Calculated properties

| compound | system | functional | remark | shortest bond length Zr-O [Å] | longest bond length Zr-O [Å] | bond length Zr-I (to the adsorbate) [Å] |
|---|---|---|---|---|---|---|
| hydroxylated monoclinic ZrO₂ (1̄11) facet with 4.5 μ-OH groups per nm² | surface Zr atom (bonded to 6 O, and to I of the adsorbate; 1.8 Å below the adsorbate-free surface's top heavy atom; one of 2 alike) beside reacted SiH2I2 (split into SiH2 (on O and Zr), I (on Zr) and I (with no bond to the surface)), adsorbate coverage of 0.75 per nm² | r²SCAN+rVV10 | other products may be lower | 2.07 | 2.21 | 3.17 |